Relaxed structures from a DFT study of the step N-H* + Ru(EtCp)(dmpd) → N-Ru(EtCp)* + Hdmpd (dmpd = 2,4-dimethylpentadienyl) on β-Si3N4(0001) with 6.0 NH2 and 6.0 NH per nm²

They can include metastable forms, forms that only their symmetry keeps from distorting, and reference structures, such as a clean host or a free molecule. Many lattices were held, and may come from another functional. Learned potentials proposed many of the starting structures, and made any amorphous part.

A slab (7 C, 53 H, 69 N, 1 Ru and 45 Si atoms), relaxed in r2SCAN+rVV10 with the first 60 atoms held:
175
Lattice="13.1581 0 0 -6.5791 11.3953 0 0 0 23" pbc="T T F"
H 10.907 0.976 4.75
H 6.859 1.361 4.75
H 1.971 1.461 4.75
H 4.328 4.775 4.75
H 0.28 5.159 4.75
H 8.55 5.26 4.75
H -2.251 8.573 4.75
H 6.859 8.958 4.75
H 1.971 9.058 4.75
H 4.546 1.866 5.11
H -0.657 2.727 5.11
H 9.269 3.005 5.109
H -2.033 5.664 5.11
H 5.922 6.525 5.11
H 2.689 6.803 5.109
H 4.546 9.463 5.11
H -0.657 10.323 5.11
H -3.89 10.602 5.109
N 8.772 0 5.947
Si 10.487 0.212 5.947
Si 7.731 1.379 5.947
Si 1.52 2.207 5.947
N -0.203 2.392 5.947
N 4.609 2.426 5.947
N 8.752 2.779 5.947
N 2.193 3.798 5.947
Si 3.908 4.011 5.947
Si 1.152 5.177 5.947
Si 8.099 6.006 5.947
N -1.97 6.225 5.947
N 6.376 6.191 5.947
N 2.173 6.577 5.947
N -4.386 7.597 5.947
Si -2.672 7.809 5.947
Si 7.731 8.975 5.947
Si 1.52 9.804 5.947
N -0.203 9.989 5.947
N 4.609 10.023 5.947
N -4.406 10.375 5.947
N 4.386 0 7.399
N 10.985 1.02 7.399
N 1.97 1.372 7.399
N 6.783 1.406 7.399
Si 5.059 1.591 7.399
Si -1.152 2.42 7.399
Si 9.251 3.586 7.399
N -2.193 3.799 7.399
N 4.406 4.818 7.399
N 0.203 5.205 7.399
N 8.549 5.171 7.399
Si -1.52 5.389 7.399
Si 5.427 6.218 7.399
Si 2.672 7.384 7.399
N 4.386 7.597 7.399
N -2.173 8.617 7.399
N 1.97 8.969 7.399
N 6.782 9.003 7.399
Si 5.059 9.188 7.399
Si -1.152 10.017 7.399
Si -3.908 11.183 7.399
N -0.221 2.388 8.843
N 4.629 2.415 8.847
N 8.757 2.794 8.845
N -1.963 6.211 8.843
N 6.36 6.192 8.844
N 2.182 6.591 8.844
Si 1.504 9.807 8.846
N -0.219 9.99 8.839
N 4.62 10.012 8.844
N -4.399 10.39 8.844
N 8.772 0.001 8.901
Si 10.494 0.2 8.852
Si 7.737 1.393 8.858
Si 1.505 2.208 8.851
N 2.194 3.798 8.88
Si 3.917 3.998 8.853
Si 1.16 5.19 8.852
Si 8.084 6.004 8.853
N 8.771 7.595 8.881
Si -2.667 7.796 8.85
Si 7.739 8.987 8.852
N 10.98 1.004 10.306
N 1.954 1.379 10.303
N 6.806 1.405 10.321
Si 5.081 1.586 10.31
Si -1.166 2.412 10.303
Si 9.244 3.598 10.309
N 4.412 4.807 10.303
N 0.216 5.223 10.304
N 8.527 5.171 10.309
Si -1.504 5.387 10.305
Si 5.417 6.21 10.306
Si 2.67 7.403 10.303
N -2.172 8.601 10.302
N 1.959 8.979 10.291
N 6.797 9.019 10.307
Si 5.078 9.187 10.304
Si -1.17 10.008 10.295
Si -3.913 11.201 10.305
N 4.384 0.003 10.393
N 10.962 3.8 10.395
N 4.389 7.602 10.399
N -0.144 2.445 11.668
N 4.554 2.46 11.678
N 8.765 2.704 11.687
N 6.423 6.224 11.687
N -2.017 6.253 11.685
N 2.173 6.533 11.684
N -0.157 10.021 11.663
N 4.563 10.058 11.683
N -4.404 10.325 11.688
Si 10.498 0.242 11.786
Si 7.711 1.364 11.806
Si 1.545 2.221 11.762
Si 3.899 4.035 11.767
Si 1.145 5.171 11.768
Si 8.118 6.009 11.77
Si -2.678 7.827 11.768
Si 7.725 8.962 11.77
Si 1.523 9.765 11.768
N 2.196 3.81 11.931
N -4.384 7.599 11.936
N 2.199 11.373 12.091
H -0.485 3.124 12.35
H 4.15 1.828 12.37
H 9.529 2.66 12.365
H -2.433 5.62 12.37
H 2.92 6.5 12.378
H 6.082 6.902 12.37
H 4.181 9.426 12.386
H -3.644 10.279 12.369
H -0.503 10.667 12.372
N 10.978 1.202 13.127
N 6.675 1.325 13.173
N 2.095 1.385 13.17
H 11.966 1.401 13.211
N 4.342 4.936 13.173
N 0.144 5.1 13.175
N 8.679 5.169 13.171
N -2.232 8.73 13.173
N 6.72 8.895 13.178
N 2.011 9.024 13.22
H 1.787 0.43 13.297
H 6.015 2.076 13.307
H 8.377 4.212 13.297
H 5.321 5.144 13.313
H -0.519 5.851 13.31
H -1.25 8.922 13.321
H 6.067 9.652 13.328
H 1.784 8.06 13.429
H 10.573 0.866 13.997
H 7.122 1.013 14.028
H 2.028 1.916 14.028
H 3.896 4.636 14.03
H 0.642 4.888 14.029
H 8.624 5.694 14.033
H -2.678 8.42 14.026
H 7.213 8.659 14.03
Ru 2.253 10.496 14.456
H 3.898 7.736 14.674
C 4.041 7.631 15.752
H 8.519 1.697 15.9
H 4.876 6.946 15.921
H 5.221 9.424 15.942
H 10.935 0.503 16.011
C 8.702 0.641 16.042
C 9.973 0.01 16.074
H 3.141 7.17 16.171
C 1.128 11.015 16.173
H 0.057 11.173 16.179
C 1.795 9.747 16.35
C 3.209 9.982 16.254
C 4.319 8.988 16.389
H 1.31 8.794 16.511
H 4.54 8.858 17.458

A slab (7 C, 53 H, 69 N, 1 Ru and 45 Si atoms), relaxed in rev-vdW-DF2 with the first 60 atoms held:
175
Lattice="13.1581 0 0 -6.5791 11.3953 0 0 0 23" pbc="T T F"
H 10.907 0.976 4.75
H 6.859 1.361 4.75
H 1.971 1.461 4.75
H 4.328 4.775 4.75
H 0.28 5.159 4.75
H 8.55 5.26 4.75
H -2.251 8.573 4.75
H 6.859 8.958 4.75
H 1.971 9.058 4.75
H 4.546 1.866 5.11
H -0.657 2.727 5.11
H 9.269 3.005 5.109
H -2.033 5.664 5.11
H 5.922 6.525 5.11
H 2.689 6.803 5.109
H 4.546 9.463 5.11
H -0.657 10.323 5.11
H -3.89 10.602 5.109
N 8.772 0 5.947
Si 10.487 0.212 5.947
Si 7.731 1.379 5.947
Si 1.52 2.207 5.947
N -0.203 2.392 5.947
N 4.609 2.426 5.947
N 8.752 2.779 5.947
N 2.193 3.798 5.947
Si 3.908 4.011 5.947
Si 1.152 5.177 5.947
Si 8.099 6.006 5.947
N -1.97 6.225 5.947
N 6.376 6.191 5.947
N 2.173 6.577 5.947
N -4.386 7.597 5.947
Si -2.672 7.809 5.947
Si 7.731 8.975 5.947
Si 1.52 9.804 5.947
N -0.203 9.989 5.947
N 4.609 10.023 5.947
N -4.406 10.375 5.947
N 4.386 0 7.399
N 10.985 1.02 7.399
N 1.97 1.372 7.399
N 6.783 1.406 7.399
Si 5.059 1.591 7.399
Si -1.152 2.42 7.399
Si 9.251 3.586 7.399
N -2.193 3.799 7.399
N 4.406 4.818 7.399
N 0.203 5.205 7.399
N 8.549 5.171 7.399
Si -1.52 5.389 7.399
Si 5.427 6.218 7.399
Si 2.672 7.384 7.399
N 4.386 7.597 7.399
N -2.173 8.617 7.399
N 1.97 8.969 7.399
N 6.782 9.003 7.399
Si 5.059 9.188 7.399
Si -1.152 10.017 7.399
Si -3.908 11.183 7.399
N 8.772 0.001 8.921
Si 10.497 0.207 8.869
Si 7.73 1.392 8.874
Si 1.509 2.203 8.867
N -0.221 2.389 8.855
N 4.629 2.415 8.859
N 8.759 2.792 8.857
N 2.194 3.798 8.899
Si 3.919 4.005 8.869
Si 1.153 5.189 8.868
Si 8.089 5.998 8.869
N -1.965 6.21 8.856
N 6.361 6.194 8.856
N 2.184 6.59 8.856
N 8.771 7.595 8.901
Si -2.664 7.802 8.866
Si 7.732 8.986 8.868
Si 1.508 9.802 8.862
N -0.219 9.992 8.851
N 4.618 10.012 8.856
N -4.397 10.388 8.857
N 10.983 1.002 10.337
N 1.951 1.375 10.332
Si 5.076 1.593 10.336
Si -1.157 2.414 10.329
Si 9.242 3.588 10.336
N 4.417 4.807 10.332
N 0.215 5.23 10.333
N 8.523 5.166 10.339
Si -1.511 5.393 10.331
Si 5.427 6.214 10.331
Si 2.669 7.395 10.329
N -2.165 8.599 10.331
N 1.956 8.977 10.319
N 6.796 9.025 10.336
Si 5.072 9.194 10.33
Si -1.16 10.01 10.321
Si -3.915 11.192 10.331
N 4.385 0.003 10.417
N 6.806 1.409 10.351
N 10.962 3.8 10.419
N 4.389 7.603 10.423
N -0.147 2.451 11.714
N 4.552 2.456 11.724
N 8.772 2.703 11.735
N -2.019 6.246 11.733
N 6.42 6.229 11.734
N 2.179 6.539 11.733
N -0.16 10.026 11.709
N 4.56 10.052 11.729
N -4.397 10.327 11.736
Si 10.502 0.249 11.834
Si 1.549 2.215 11.805
Si 3.904 4.043 11.811
Si 1.137 5.175 11.813
Si 8.121 6.002 11.815
Si -2.672 7.833 11.813
Si 7.718 8.965 11.814
Si 1.526 9.757 11.812
Si 7.701 1.366 11.854
N 2.196 3.813 11.98
N -4.383 7.6 11.986
N 2.198 11.372 12.158
H 4.123 1.815 12.409
H 9.557 2.641 12.405
H -0.483 3.157 12.388
H -2.462 5.605 12.409
H 2.949 6.482 12.416
H 6.085 6.936 12.408
H 4.158 9.411 12.426
H -3.616 10.262 12.408
H -0.5 10.705 12.408
N 10.978 1.227 13.179
N 6.651 1.311 13.221
N 2.116 1.377 13.222
N 4.34 4.959 13.223
N 0.126 5.089 13.227
N 8.699 5.158 13.222
N -2.231 8.752 13.224
N 6.702 8.883 13.228
H 1.816 0.409 13.345
H 11.973 1.438 13.258
H 8.406 4.188 13.345
N 2.024 9.015 13.275
H 5.982 2.066 13.362
H 5.327 5.179 13.36
H -0.554 5.837 13.361
H -1.242 8.96 13.371
H 6.037 9.643 13.378
H 1.809 8.038 13.483
H 10.576 0.871 14.054
H 7.108 0.988 14.079
H 2.037 1.913 14.087
H 3.898 4.643 14.087
H 0.633 4.882 14.089
H 8.632 5.688 14.093
H -2.676 8.431 14.085
H 7.206 8.653 14.087
Ru 2.248 10.497 14.504
H 3.91 7.692 14.788
C 4.052 7.621 15.878
H 8.494 1.716 15.954
H 5.229 9.433 16.018
C 9.961 0.024 16.131
H 10.928 0.528 16.079
C 8.682 0.652 16.095
H 4.897 6.941 16.071
C 1.109 11.019 16.224
H 0.029 11.173 16.232
H 3.148 7.162 16.312
C 3.203 9.99 16.315
C 1.784 9.749 16.406
C 4.32 9.003 16.477
H 1.299 8.788 16.576
H 4.542 8.902 17.559

A slab (7 C, 53 H, 69 N, 1 Ru and 45 Si atoms), relaxed in PBEsol with the first 60 atoms held:
175
Lattice="13.1581 0 0 -6.5791 11.3953 0 0 0 23" pbc="T T F"
H 10.907 0.976 4.75
H 6.859 1.361 4.75
H 1.971 1.461 4.75
H 4.328 4.775 4.75
H 0.28 5.159 4.75
H 8.55 5.26 4.75
H -2.251 8.573 4.75
H 6.859 8.958 4.75
H 1.971 9.058 4.75
H 4.546 1.866 5.11
H -0.657 2.727 5.11
H 9.269 3.005 5.109
H -2.033 5.664 5.11
H 5.922 6.525 5.11
H 2.689 6.803 5.109
H 4.546 9.463 5.11
H -0.657 10.323 5.11
H -3.89 10.602 5.109
N 8.772 0 5.947
Si 10.487 0.212 5.947
Si 7.731 1.379 5.947
Si 1.52 2.207 5.947
N -0.203 2.392 5.947
N 4.609 2.426 5.947
N 8.752 2.779 5.947
N 2.193 3.798 5.947
Si 3.908 4.011 5.947
Si 1.152 5.177 5.947
Si 8.099 6.006 5.947
N -1.97 6.225 5.947
N 6.376 6.191 5.947
N 2.173 6.577 5.947
N -4.386 7.597 5.947
Si -2.672 7.809 5.947
Si 7.731 8.975 5.947
Si 1.52 9.804 5.947
N -0.203 9.989 5.947
N 4.609 10.023 5.947
N -4.406 10.375 5.947
N 4.386 0 7.399
N 10.985 1.02 7.399
N 1.97 1.372 7.399
N 6.783 1.406 7.399
Si 5.059 1.591 7.399
Si -1.152 2.42 7.399
Si 9.251 3.586 7.399
N -2.193 3.799 7.399
N 4.406 4.818 7.399
N 0.203 5.205 7.399
N 8.549 5.171 7.399
Si -1.52 5.389 7.399
Si 5.427 6.218 7.399
Si 2.672 7.384 7.399
N 4.386 7.597 7.399
N -2.173 8.617 7.399
N 1.97 8.969 7.399
N 6.782 9.003 7.399
Si 5.059 9.188 7.399
Si -1.152 10.017 7.399
Si -3.908 11.183 7.399
N -1.969 6.211 8.85
N -0.215 9.994 8.845
N 4.614 10.013 8.849
N 8.772 0.002 8.924
Si 10.496 0.208 8.863
Si 7.73 1.391 8.867
Si 1.51 2.204 8.861
N -0.219 2.391 8.85
N 4.625 2.416 8.854
N 8.76 2.788 8.851
N 2.194 3.799 8.898
Si 3.918 4.006 8.863
Si 1.153 5.188 8.863
Si 8.09 5.999 8.863
N 6.364 6.197 8.85
N 2.184 6.588 8.852
N 8.771 7.595 8.9
Si -2.665 7.803 8.86
Si 7.733 8.985 8.861
Si 1.51 9.802 8.857
N -4.396 10.385 8.851
N 10.991 1.004 10.325
N 1.949 1.367 10.319
N 6.8 1.416 10.336
Si 5.069 1.594 10.329
Si -1.154 2.419 10.322
Si 9.244 3.582 10.327
N 4.425 4.81 10.318
N 0.209 5.238 10.321
N 8.52 5.158 10.324
Si -1.518 5.394 10.323
Si 5.43 6.22 10.323
Si 2.67 7.39 10.324
N -2.157 8.601 10.317
N 1.955 8.97 10.309
N 6.79 9.032 10.321
Si 5.066 9.194 10.318
Si -1.156 10.015 10.311
Si -3.911 11.187 10.322
N 4.387 0.003 10.409
N 10.962 3.8 10.412
N 4.389 7.603 10.415
N -0.143 2.465 11.708
N 4.533 2.453 11.715
N 8.783 2.69 11.724
N -2.039 6.241 11.723
N 6.424 6.248 11.725
N 2.184 6.536 11.729
N -0.154 10.037 11.699
N 4.544 10.048 11.715
N -4.383 10.314 11.726
Si 10.498 0.25 11.814
Si 7.701 1.361 11.83
Si 1.553 2.22 11.782
Si 3.898 4.047 11.789
Si 1.137 5.175 11.792
Si 8.124 6.005 11.79
Si -2.678 7.835 11.789
Si 7.719 8.961 11.789
Si 1.532 9.759 11.795
N 2.195 3.816 11.966
N -4.384 7.6 11.969
N 2.197 11.373 12.152
H -0.433 3.236 12.342
H 4.02 1.819 12.358
H 9.601 2.558 12.357
H -2.564 5.608 12.358
H 2.982 6.42 12.382
H 6.134 7.018 12.358
H 4.07 9.413 12.379
H -3.568 10.175 12.357
H -0.449 10.786 12.356
N 10.971 1.252 13.129
H 11.957 1.534 13.136
H 1.914 0.356 13.183
N 6.619 1.283 13.159
N 2.148 1.354 13.159
H 5.886 1.992 13.227
H 8.497 4.136 13.187
N 4.347 4.996 13.166
N 0.088 5.073 13.166
N 8.727 5.135 13.16
H 5.331 5.281 13.204
H -0.656 5.778 13.202
N -2.231 8.788 13.164
N 6.673 8.871 13.169
H -1.246 9.064 13.223
H 5.951 9.595 13.235
N 2.059 9.038 13.257
H 1.869 8.054 13.464
H 10.618 0.89 14.025
H 7.053 0.992 14.042
H 2.011 1.815 14.06
H 4 4.656 14.064
H 0.556 4.948 14.063
H 8.607 5.593 14.064
H -2.593 8.452 14.057
H 7.15 8.716 14.058
Ru 2.229 10.554 14.443
H 3.691 7.63 15.063
H 8.443 1.818 15.756
C 8.624 0.759 15.946
C 9.897 0.129 16.037
H 10.868 0.63 15.996
H 5.127 9.476 15.986
C 3.907 7.697 16.143
C 1.046 11.134 16.091
H -0.036 11.29 16.063
C 1.711 9.875 16.344
C 3.128 10.108 16.286
H 4.754 7.026 16.365
H 1.218 8.919 16.537
C 4.229 9.13 16.534
H 3.03 7.315 16.693
H 4.497 9.175 17.61
